First-principles data

AgAlFBr3 in P1; GGA-PBEsol; hole effective mass m_h* harmonically averaged over directions: 2.059 m_e
C₆H₁₁NO₂ in P1̄, No. 2, +0.5% [010] uniaxial strain; r2SCAN+D3(BJ) (remark: doubtful: a label or description may not fit the structure that was computed); hole effective mass m_h* harmonically averaged over directions: 4.108 m_e; uniaxial normal stress (compression negative): 0.116 GPa